Computed values

Within HSE06+D3(BJ), In4AlGa3S4Se4 (space group Pm) (remark: doubtful: it includes the strain energy of another functional's geometry) is found to have a mixing enthalpy with respect to Pm InGaSSe and Pm InAlSSe of -4.516 meV/atom.

In4Al3GaS4Se4 (space group Pm) was studied in r2SCAN+D4 (remark: doubtful: it includes the strain energy of another functional's geometry), where its mixing enthalpy with respect to Pm InGaSSe and Pm InAlSSe equals -2.724 meV/atom.